DFT results

With HISS, we obtain for amorphous indium scandium oxide (In:Sc = 5:1 in atomic ratio) with interstitial hydrogen (remark: a learned potential made the glass; not checked against measurements; some of its traps are shallow in r2SCAN, and may ionise in a larger cell) a site-to-site standard deviation of the energy difference between the OH configuration with two adjacent trapped electrons and the hydride configuration (q = -1) of 0.55 eV.
With HSE06 (relaxed in HSE06), we obtain for interstitial H in amorphous In-Mg-Zn-O with an In:Mg:Zn atomic ratio of 3:1:2 (remark: a learned potential made the glass; not checked against measurements; some of its traps are shallow in r2SCAN, and may ionise in a larger cell) a site-to-site standard deviation of the energy difference between the OH configuration with two adjacent trapped electrons and the hydride configuration (q = -1) of 0.42 eV.